| Compound | Case | Method | Remark | Result |
|---|---|---|---|---|
| an isolated pair of neutral K and Nb atoms | lowest electronic state found | scalar-relativistic r2SCAN | - | highest occupied orbital energy (0.6 Å apart) -4.66 eV; highest occupied orbital energy (0.7 Å apart) -4.60 eV; highest occupied orbital energy (0.8 Å apart) -4.48 eV; highest occupied orbital energy (0.9 Å apart) -4.92 eV; highest occupied orbital energy (1 Å apart) -4.24 eV; highest occupied orbital energy (1.1 Å apart) -3.93 eV |
| Ir(PF$_{3}$)$_{3}$* → Ir(PF$_{3}$)$_{2}$* + PF$_{3}$* on Ir(111) | - | harmonic transition-state theory on rev-vdW-DF2 | this method missed its lab check on barriers; no saddle, as the path falls straight to the products | log10 of the forward rate constant in s⁻¹ (200 °C) 10.9; log10 of the forward rate constant in s⁻¹ (300 °C) 11.1; log10 of the forward rate constant in s⁻¹ (400 °C) 11.3; log10 of the backward rate constant in s⁻¹ (300 °C, per site at unit coverages) 8.6 |
| amorphous phase of In-Ga-Zn-O with 4:1:1 cation stoichiometry | Ga atom (bonded to 4 O; 3.23 Å from the defect) at interstitial H (charge -1; as a hydroxyl; nearest metals In at 2.4 Å, Zn at 2.6 Å, In at 2.8 Å, In at 2.8 Å and In at 3.1 Å) | LAK on r2SCAN geometries | such values missed their lab check; a learned potential made the glass; metals trap two of the electrons, and in HSE06 such forms are almost never as stable as charge +1; includes a lasting rearrangement of the glass | quadrupole coupling C_Q of ⁷¹Ga 18.2 MHz |
| α-cristobalite SiO2(101) with 4.9 single silanols per nm² | etch step (*O)3SiCl + Cl2(g) → (*O)2SiCl2 + *OCl (Cl2 breaking the Si-O back bond), 1.63 nm² cell | transition-state theory on RPBE//r2SCAN+rVV10 | r2SCAN+rVV10 missed its lab check on barriers; a lower path may exist | log10 of the rate of crossing the barrier in s⁻¹ (from the gas at 1 Torr, per free site, 25 °C) -52.5; log10 of the rate of crossing the barrier in s⁻¹ (from the gas at 1 Torr, per free site, 250 °C) -29.2; log10 of the rate of crossing the barrier in s⁻¹ (from the gas at 1 Torr, per free site, 600 °C) -16.7 |